When an In atom (neighbours O at 2.11, 2.11, 2.12, 2.14, 2.20 and 2.38 Å; nearest metal Zn at 3.03 Å) in a-In–Ga–Zn–O with cation ratio In:Ga:Zn = 1:2:1 (pristine, quenched model 7) is calculated with r2SCAN (remark: not checked against measurements; a learned potential made the glass), the In 1s binding energy shift without final-state effects, relative to the In average in the defect-free film is -0.47 eV.

We ran PBEsol on the band of the antisymmetric C-H stretch of CH2 bonded to C and O (3 modes per cell) at the reacting site after the step O-H* + Hf(OEt)4 → O-Hf(OEt)3* + EtOH on hydroxylated (101) face of α-cristobalite SiO2 with 4.9 OH nm⁻² present as single silanols (1.6 nm² supercell) (remark: such values missed their lab check in r2SCAN+rVV10; the product may have lower forms) and found that its intensity-weighted average harmonic wavenumber is 2948 cm-1.

When bond cleavage in adsorbed SiBrCl2 yielding SiBrCl* + Cl* on the Mo/Si termination of tetragonal MoSi2(110) is calculated with harmonic transition-state theory on r2SCAN+rVV10//rev-vdW-DF2 (remark: the same calculation in rev-vdW-DF2 missed its lab check on barriers), the log10 of the forward rate constant in s⁻¹ at 200 °C is 11.0, the log10 of the forward rate constant in s⁻¹ at 300 °C is 11.3, the log10 of the forward rate constant in s⁻¹ at 400 °C is 11.5 and the lg(k_rev/s⁻¹) at 300 °C, site-normalised, unit coverages is 8.6.

We ran ωB97M-V/C-PCM//B3LYP-D4 on HF attack on a Sn(OH)3-OSn(OH)3 cluster representing SnO2 with Sn–O bond rupture in aqueous medium (1 supplementary explicit water, [etchant] 1 mol/L, the new group coordinating to the metal as the first step) (remark: this method missed its lab check; the change with temperature is unreliable; the metal has fewer neighbors than in many solids, so may react far more easily than its film; the metal may hold too few waters; ωB97M-V's barriers on metals are below measured ones; forms with a further bridge, which can be much lower, were left out) and found that its log₁₀(k_TST/s⁻¹) per bond (80 °C, [etchant] = 1 M) is 3.2.

We ran a mean-field microkinetic model on RPBE//rev-vdW-DF2 (worse than guessing on published processes) on CoAl grown by thermal ALD on Al/Co-terminated CoAl(110) with a Co(TMEDA)Cl2 → Al(CH3)2Cl → H2 cycle (doses: 10 Pa for 2 s then 100 Pa for 10 s then 100 Pa for 10 s, with 5 s purges, tmeda: tetramethylethylenediamine) (remark: this model missed its lab check; the model has no sink for the precursor's carbon, so any that stays limits growth; no growth of CoAl, with solid C favoured; that may be false, as this functional puts deposition too far uphill) and found that its net Al growth per cycle at 200 °C is 0.10 atoms/nm² and its net Co growth per cycle at 200 °C is 0.098 atoms/nm².

When Sb_Si-V_Si in zinc-blende Si0.5Ge0.5 (ordered alloy, total magnetic moment 0 μB for q = +1 and 1 μB for q = 0) is calculated with HSE06 (remark: the same atoms are lower as another defect; the spin is unsure; such values missed their lab check), the reorganization energy in charge state +1, from the optimized geometry of charge state 0 is 0.11 eV, the Huang–Rhys factor S for relaxation in charge state +1 from the geometry of charge state 0 is 9.4, the effective phonon frequency ħΩ for charge state +1 in the +1/0 configuration coordinate diagram is 12 meV, the reorganization energy in charge state 0, from the optimized geometry of charge state +1 is 0.13 eV, the Huang–Rhys factor S for relaxation in charge state 0 from the geometry of charge state +1 is 10 and the effective phonon frequency ħΩ for charge state 0 in the +1/0 configuration coordinate diagram is 12 meV.

When B_C-S_C in 4H-carborundum (4H, q = 0, point group C1 (approximately Cs)) is calculated with HSE06 at r2SCAN's lattice, the average B–Si bond length over 4 bonds to the defect B is 1.902 Å.

We ran RPBE on Ni at the Σ11 (332)[1-10] symmetric tilt grain boundary in bcc Mo (areal solute density 1/0.93 nm⁻²) (remark: only its sign in r2SCAN was checked against measurements) and found that its Rice-Wang embrittlement energy per solute atom, signed negative for embrittlers and positive for cohesion enhancers, solute at its lowest-energy site on either fracture surface is 0.05 eV.

When N_O-Y_Zr in ordered Hf0.5Zr0.5O2 [Pc, no. 7] (polar orthorhombic phase, Hf and Zr in alternate (001) planes, charge +3, spin 1/2, on the O site with 1 Hf and 2 Zr at a mean 2.11 Å, about C1 symmetry, nucleus: Y with 7 O at 2.09 to 2.77 Å and 1 N at 2.35 Å, part of the defect, 2.35 Å from the atom with the most spin) is calculated with DD-PBE0 on HSE06 geometries (remark: the isotropic part lacks core polarization), the ⁸⁹Y isotropic hyperfine coupling constant is -3.63 MHz and the anisotropic ⁸⁹Y hyperfine parameter b (A∥ = a + 2b) is -2.99 MHz.

We ran r2SCAN on the recoil ejection of I from the surface of (111)-oriented Si slab terminated with one H per top atom and then given 5.2 I-for-H substitutions per nm² (topmost I, bonded to 1 surface Si atom, initial velocity along the outward normal, 1.15 nm² supercell, T = 0 K) and found that its d(I–Si) for the bond to the surface before the kick is 2.46 Å and its net atomic charge from Bader analysis of the I atom about to be kicked is -0.50 e.

When a Zn atom (in C2H5Zn; bonded to C, and to 3 Ru of the surface) of reacted ZnEt2 (split into C2H5Zn (on Ru) and C2H5 (on Ru)) on (2×2)-O_hcp/Ru(0001) at θ_O = 0.25 (coverage 0.57 × 10¹⁴ cm⁻²) is calculated with RPBE ΔSCF on r2SCAN+rVV10 geometries (remark: its lab check passed, but had no case like this; its calibration, in a metal, may not carry over; other products may be lower), the Zn 2p3/2 binding energy (referenced to the Fermi level, calibrated to one measured line) is 1021.15 eV.

We ran PBEsol on monolayer WS2 with an adsorbed Nb_3 cluster (most stable structure located, not reacted with the substrate) (remark: the same calculation in r2SCAN+rVV10 missed its lab check; the program warned about an electronic state; a cluster changed between flat and heaped in this method) and found that its cluster binding energy per atom with respect to atoms in vacuum (> 0 if bound) is 4.79 eV.